orthorhombic YHf2Ta in Pmm2 | DFT (PBE) | calculated density 11.28 g/cm^3 | avg. NN distance rNN 3.065 Å | a 3.165 Å | lattice parameter b 5.060 Å | lattice parameter c 5.765 Å | mean distance between the tantalum site and the 12 closest atoms 3.173 Å
InGa3Al2As6 in P3m1 | r2SCAN meta-GGA | calculated density 4.832 g/cm^3 | avg. NN distance rNN 2.472 Å | a 4.046 Å | lattice parameter c 20.06 Å | mean distance between the arsenic site and the 4 closest atoms 2.489 Å
rhombohedral CuZnO2 in R3m | DFT (PBE) | calculated density 5.572 g/cm^3 | avg. NN distance rNN 1.963 Å
tetragonal In2MoO6 in P42/mnm | DFT (PBE) | calculated density 6.117 g/cm^3 | avg. NN distance rNN 1.984 Å | a 4.875 Å | lattice parameter c 9.630 Å | mean distance between the indium site and the 6 closest atoms 2.186 Å
Ge2SbGaSe5 in P3m1 | rev-vdW-DF2 | calculated density 5.745 g/cm^3 | avg. NN distance rNN 2.733 Å | a 3.934 Å | lattice parameter c 15.78 Å | mean first-shell distance ⟨R⟩ for the Se site 2.798 Å
cubic BaTiO3 in Pm-3m, -1.2% biaxial strain in the (001) plane | DFT (PBE) | calculated density 5.992 g/cm^3 | avg. NN distance rNN 2.166 Å | shortest O–neighbor distance in the first coordination shell 1.992 Å | longest O bond length in the first coordination shell 2.035 Å | strain perpendicular to the (001) plane 0.910 %; vs measured: unstrained BaTiO3 (cubic, Pm-3m): density 6.017 g/cm³ (above 393 K)
trigonal ordered Mg0.375Zn0.625O in P3m1, 38% unlike-species pairs, P3m1 ordering | DFT (PBEsol) | calculated density 4.633 g/cm^3 | avg. NN distance rNN 1.971 Å | a 3.255 Å | lattice parameter c 20.61 Å
fluorite-type cobalt disilicide | DFT (PBE) | calculated density 4.965 g/cm^3 | avg. NN distance rNN 2.321 Å | a 5.360 Å | mean distance between the cobalt site and the 8 closest atoms 2.321 Å; vs measured: density 4.98 g/cm³ (C1), a = 5.356 Å (CaF2 structure, 298 K)